First-principles data

wurtzite GaN (P63mc), Cd on Ga's site next to Ge on Ga's site, charge +1, spin 1/2, about C1 symmetry, nucleus: Cd with 4 N at 2.13 to 2.27 Å, part of the defect, 2.27 Å from the atom with the most spin; PBEsol on HSE06 geometries (remark: the isotropic part lacks core polarization); isotropic ¹¹¹Cd hyperfine coupling a: 132 MHz; axial ¹¹¹Cd hyperfine coupling b (A∥ = a + 2b): -27.7 MHz
gas-phase dissociative ionization e⁻ + Zr(NMe2)3(O2CH) → Zr(NMe2)3⁺ + O2CH + 2 e⁻; PBE0-D3(BJ)//ωB97X-D3(BJ) (remark: not checked against measurements); thermochemical threshold energy at 0 K: 10.60 eV
gaseous SnCl3(NEtMe), name: trichloro(ethylmethylamido)tin; G0W0@ωB97X-D3(BJ)//ωB97X-D3(BJ) (remark: not checked against measurements); binding energy of occupied level 2 (counted from the highest, with levels of like energy grouped): 11.9 eV; binding energy of occupied level 3 (counted from the highest, with levels of like energy grouped): 11.9 eV; binding energy of occupied level 4 (counted from the highest, with levels of like energy grouped): 12.3 eV; binding energy of occupied level 5 (counted from the highest, with levels of like energy grouped): 13.1 eV; binding energy of occupied level 6 (counted from the highest, with levels of like energy grouped): 13.2 eV; binding energy of occupied level 7 (counted from the highest, with levels of like energy grouped): 13.6 eV
In₂O₃ with an amorphous structure, In atom (bonded to 6 O; 2.52 Å from the defect) at an O vacancy holding one H (charge +1; as H on metal; the missing O was bonded to 4 In; nearest metals In at 2.3 Å, In at 2.4 Å, In at 2.5 Å, In at 2.5 Å and In at 3.0 Å); HSE06 on r²SCAN geometries (remark: such values missed their lab check, which had only other elements; a learned potential made the glass); quadrupole coupling C_Q of ¹¹⁵In: 184 MHz
gaseous [LiBr]2, name: lithium bromide dimer; G0W0@ωB97X-D3(BJ)//ωB97X-D3(BJ); binding energy of occupied level 1 (counted from the highest, with levels of like energy grouped): 10.1 eV
oxygen vacancy (V_O) in amorphous gallium tin zinc oxide with Ga:Sn:Zn = 1:2:4, site-averaged; DD-PBE0 (remark: a learned potential made the glass; not checked against measurements); lowest single-hop barrier (charge +2, the vacancy moves): 0.66 eV
purple plague (Fm3̄m), K substituting for Au; RPBE on r²SCAN geometries (remark: not checked against measurements); solution energy (against bulk K and bulk Au): 5.29 eV
near-interface oxygen interstitial in Al₂O₃/4H-SiC(0001), 0.4 Å into the amorphous Al2O3 from interface 2, the C face, (000-1), of 4H-SiC against Al2O3, bonded to 1 C + 2 Si at charge +2, bonded to 1 Al + 1 C at charge -2; HSE06 (remark: one site in one model; its depth differs with its charge); net spin moment (charge state +2): 0.00 μB; length of the O atom's shortest bond, to C (charge state +2): 1.349 Å; intrinsic atomic orbital (IAO) charge of the O atom (charge state +2): -0.54 e
wurtzite zinc oxide (P6₃mc), S–S defect pair (S_O–S_O), charge +1, spin 1/2, about Cs symmetry, nucleus: O with 4 Zn at 1.93 to 1.99 Å, 3.36 Å from the atom with the most spin, mean of 2 alike; r²SCAN on HSE06 geometries (remark: this charge is never the stable one); quadrupole coupling eQVzz/h of ¹⁷O: -0.57 MHz; net spin on the atom (in its Voronoi cell): 0.044 electrons
silicon (Fd3̄m), substitutional Ge on the Si site at a perfect 60° dislocation, Burgers vector 1/2⟨110⟩, line along ⟨110⟩, glide plane (111), core structure: glide set, with a 5/7 ring and its core atoms paired along the line, one defect per 15.4 Å of line; HSE06 on r²SCAN geometries (remark: the same calculation in r2SCAN missed its lab check); binding energy to the dislocation (positive if they attract, Fermi level 0.23 eV above the valence band): 0.17 eV; binding energy to the dislocation (positive if they attract, Fermi level 0.73 eV above the valence band): 0.17 eV
Sn-O bond-breaking step in the wet etch of Sn(OH)₃-OSi(OH)₃ (cluster model of Sn silicate) by aqueous HF with H₃O⁺, pathway with the new ligand coordinating to the metal first, 3 additional explicit waters, preformed etchant complex at 1 mol/L; LC-ωPBE-D3(BJ)/SMD//B3LYP-D4 (remark: this method missed its lab check; the change with temperature is unreliable; the metal has fewer neighbors than in many solids, so may react far more easily than its film; the metal may hold too few waters; ωB97M-V's barriers on metals are below measured ones; forms with a further bridge, which can be much lower, were left out); log10 of the Eyring rate per bond in s⁻¹ (80 °C, 1 mol/L of preassociated etchant): 2.4
alpha-quartz silica, Ga–P defect pair (Ga_Si–P_Si), charge +1, spin 1/2, about C1 symmetry, nucleus: P with 4 O at 1.50 to 1.54 Å, part of the defect, 4.32 Å from the atom with the most spin; PBEsol on HSE06 geometries (remark: HSE06, which gave the structure, may spread the hole too far; the isotropic part lacks core polarization; in a test radical the isotropic part was over 25% off the all-electron value); isotropic ³¹P hyperfine coupling a: -1.60 MHz; axial ³¹P hyperfine coupling b (A∥ = a + 2b): 0.18 MHz